Calculated properties

At the HSE06 hybrid DFT level, Rb3TaTeSePo2 [Cm, monoclinic] (remark: doubtful: it includes the strain energy of another functional's geometry) shows a formation energy referenced to the Fmm2 phases of Rb3TaSe2Po2 and Rb3TaTe2Po2 of -2.396 meV/atom.